indium gallium oxide (amorphous, 3 In per 1 Ga), O atom (bonded to 4 In; 2.86 Å from the defect) at an O vacancy holding two H (charge 0; as two H on metals; the missing O was bonded to 2 In and 2 Ga; nearest metals Ga at 2.1 Å, In at 2.1 Å, Ga at 2.2 Å, In at 2.5 Å and Ga at 3.3 Å)
functional: HSE06 on r²SCAN geometries
remark: such values missed their lab check; a learned potential made the glass
¹⁷O NMR quadrupolar coupling parameter C_Q: 1.72 MHz

the reaction CH3CH* → CH3C* + H* on Si-terminated ZrSi2(021) (axes c < a < b)
functional: optB88-vdW//rev-vdW-DF2
remark: not checked against measurements
ΔE_rxn (species adsorbed separately): -0.22 eV

reaction Sb(SiH3)2(g) + e⁻ → Sb(SiH3)⁻(g) + SiH3⁺(g) + e⁻
functional: PBE0-D3(BJ)//ωB97X-D3(BJ)
remark: not checked against measurements
reaction threshold energy from thermochemistry at 0 K: 8.96 eV

metal-insulator-metal stack of amorphous HfO2 and amorphous SiO2 with TiN(001) electrodes (oxygen excess of 1.7 nm⁻²), Ti atom (bonded to 1 O at 1.85 Å and 5 N at 2.12 to 2.25 Å; in the electrode's outer plane against the amorphous SiO2) in a stack
functional: PBEsol ΔSCF on r²SCAN geometries
remark: atoms' shifts narrowly missed their lab check; one small model of the interface
titanium 2p3/2 photoelectron binding energy E_b below the Fermi level, calibrated to one experimental reference line: 456.29 eV
relative Ti 2p binding energy (mean line inside the electrode set to zero): 0.71 eV
ΔE_B(Ti 2p, initial state) relative to the electrode interior mean: 0.65 eV
core-hole screening contribution to the Ti 2p binding energy shift from the average line position inside the electrode: 0.06 eV

O_i defect in amorphous In-Ga-Zn oxide, cation ratio In:Ga:Zn = 3:1:2, at a site where it rests at charge 0 as a peroxide ion, with O bonded to Zn at 2.02 Å, and O bonded to Zn at 1.93 Å, Ga at 1.98 Å, In at 2.39 Å
functional: HSE06 (relaxed in HSE06)
remark: a learned potential made the glass; not checked against measurements, and a related check on crystals missed; one site in one model
effective U of the defect: -0.27 eV

one iridium atom on free-standing monolayer 1H-MoS2 with a vacancy of one molybdenum and three of its sulfur neighbours (cut from the upper face), where it lands from above
functional: r²SCAN+rVV10
remark: this method missed its lab check
vertical displacement from the sheet midplane, upward positive: -0.07 Å

the reaction iPr-dad* → CH3CH(CH3)NCHCNCH(CH3)CH3* + H* on Co/Si-terminated CoSi(100), iPr-dad: 1,4-diisopropyl-1,4-diazabutadiene
functional: harmonic transition-state theory on rev-vdW-DF2
remark: this method missed its lab check on barriers
log10 of the forward rate constant in s⁻¹ at 200 °C: 9.8
log10 of the forward rate constant in s⁻¹ at 300 °C: 10.5
log10 of the forward rate constant in s⁻¹ at 400 °C: 11.0
log₁₀(k_−1/s⁻¹), reverse step, per site with θ = 1 for each reacting adsorbate, T = 300 °C: 7.4
log10 of the fraction of gas-phase collisions with the surface that lead to reaction at 300 °C: 0.0

bond scission of adsorbed BHBr2 that gives BBr2* and H* on molybdenum (321)
functional: rev-vdW-DF2
remark: not checked against measurements
ΔE_rxn (species adsorbed separately): 0.12 eV

fluorinated m-ZrO2(001), 7.5 bridging F nm⁻², after an uptake of 3.7 HF nm⁻², removal of one surface atom as ZrF4(g), 1.07 nm² cell
functional: RPBE//r²SCAN+rVV10
remark: not checked against measurements; an upper bound
lowest removal energy found among the sites, with any ligands supplied by the surface: 2.19 eV

non-crystalline TiO2 with 4.1 surface OH groups per square nanometer, reaction O-H* + MoCl5 → O-MoCl4* + HCl at a full inhibitor layer of trimethoxy(propyl)silane (bound by Si(nPr)(OMe)3 + H* → SiC5H13O2* + CH4O; 2.0 per nm²), less one molecule per cell,, 1.46 nm² cell
functional: rev-vdW-DF2//r²SCAN+rVV10
remark: not checked against measurements; one patch of a glass that a learned potential made
transition-state energy relative to the separated reactants: -0.20 eV
activation barrier from the adsorbed state: 1.12 eV
transition-state destabilization by the inhibitor (positive if raised), inhibited minus uninhibited surface at their respective best sites: 0.51 eV
reaction energy to the adsorbed products, relative to the separated reactants: -0.92 eV
overall reaction energy, separated reactants to separated products: -0.59 eV

amorphous InGaZnO4 of low density (5.53 g/cm³), Ga atom (bonded to 4 O; 3.80 Å from the defect) at interstitial H (charge -1; as H on metal; nearest metals Zn at 1.7 Å, Zn at 1.7 Å, Ga at 3.3 Å, Zn at 3.5 Å and In at 3.7 Å)
functional: HSE06 on r²SCAN geometries
remark: such values missed their lab check; a learned potential made the glass; usually not the lowest form at this charge
⁷¹Ga NMR quadrupolar coupling parameter C_Q: -11.5 MHz

gaseous HfBr3, name: hafnium tribromide
functional: ωB97M-V//ωB97X-D3(BJ)
remark: not checked against measurements
vertical ionization energy: 7.84 eV
IE_ad: 7.61 eV
vertical electron affinity (VEA): 1.34 eV
adiabatic electron affinity E_ea: 1.38 eV
VDE of the anion: 1.48 eV

Ru(0001) (clean surface), C atom (bonded to H, 2 C and Mo; one of 5 alike) of intact adsorbed Mo(C6H6)2, coverage 0.99 per nm²
functional: PBEsol ΔSCF on r²SCAN+rVV10 geometries
remark: not checked against measurements; partly dissociated, with a bond stretched by over 18%; at best metastable, as a reacted form is lower
core-level C 1s binding-energy shift (relative to C bonded to H, 2 C and Mo in gaseous Mo(C6H6)2, after adding the adsorbate-free surface's work function): -0.24 eV

AlN [P63mc], Fe on Al's site at the I1 stacking fault on (0001), charge 0
functional: PBEsol on r²SCAN geometries
remark: not checked against measurements
E_seg at the site nearest the fault plane, negative for binding: -0.048 eV
E_seg at the most stable site near the fault, negative for binding: -0.081 eV

Pt(111) with a terrace Br density of 0.9 per nm², etch step *Pt + *Br → PtBr(g) (the Pt is an adatom, and takes Br from the terrace), 1.07 nm² cell
functional: RPBE//r²SCAN+rVV10
remark: not checked against measurements; another form of the site takes a further ligand with no barrier; its electronic state is in doubt
reaction energy with the adsorbed products as the final state: -0.53 eV

interstitial oxygen at the coincidence interface joining Si-terminated NiSi2(111) and Ta-terminated WC-type TaN(0001), one solute atom per 0.88 nm², matched at 7:12 surface cells, rotated by 10.9°, TaN strained by -1% and -1%
functional: RPBE
remark: the same calculation in r2SCAN missed its lab check; an idealized interface, with no sites tried inside the TaN; the conductor would break within itself first
Δ(2γ_int) per solute atom in the Rice-Wang model, solute on the TaN fracture surface (negative = embrittling): -2.51 eV